Computed values

Crystal & Functional & Remark & Result \\
\hline
YAs on ZnTe(001) & r2SCAN with HSE06 band edges & this method failed a lab check: a barrier's change between two contacts on one III–V crystal; this method failed a lab check: a barrier's change between two nitrides or other such compounds on Si or Ge & electron barrier height 0.97 eV; hole barrier height 0.99 eV \\
Pd$_2$As on GaN(000$\bar{1}$) & r2SCAN with HSE06 band edges & this method failed its lab check & electron barrier height 2.55 eV; hole barrier height 0.60 eV \\
amorphous Ga0.8Ta0.2O1.7 on GaN & r2SCAN with hybrid band edges & a learned potential made the glass; this method failed a lab check: barrier for electrons & conduction band offset E$_c$(Ga$_{0.8}$Ta$_{0.2}$O$_{1.7}$) − E$_c$(GaN) 0.99 eV \\
LaSi on AlSb(110) & r2SCAN with HSE06 band edges & this method failed a lab check: a barrier's change between two contacts on one III–V crystal; this method failed a lab check: a barrier's change between two nitrides or other such compounds on Si or Ge & electron barrier height 0.67 eV; hole barrier height 0.90 eV \\